DFT results

* HfInPtRh (100) surface (space group I4̄m2, tetragonal), 8.4-Å-thick slab: r²SCAN+SOC workfunction 4.33 eV
* L12 CrPt₃ (space group Pm3̄m, cubic), silver-for-chromium substitution (Ag_Cr), 1 in every 8 substituted: LDA (VWN) D(E) averaged from about 0.4 eV below to about 0.4 eV above E_F 1.138 states/eV per atom, spin polarisation of the electronic states near the Fermi level 54.56 %, highest spin magnetic moment among all atomic sites 2.606 μ_B
* SbSr₂ (100) surface (space group I4/mmm, tetragonal), 9.9-Å-thick slab: DFT-LDA (remark: doubtful: it includes the strain energy of another functional's geometry) specific surface energy 0.54 J m-2
* AsSb₂Sc₄Te (space group P2/m, monoclinic), germanium-for-arsenic substitution (Ge_As), 1 in every 4 substituted: HSE12s D(E) averaged from about 0.4 eV below to about 0.4 eV above E_F 0.233 states/eV per atom